Calculated properties

Formula  Space group  Case  Method  Largest displacement magnitude among host-lattice atoms [Å]
Mg2TiGeO6  R3  neutral O self-interstitial, 40-atom host supercell  PBE  0.628
ordered In1.5Ga0.5O3  R3  neutral In self-interstitial, 40-atom host supercell  PBE  0.680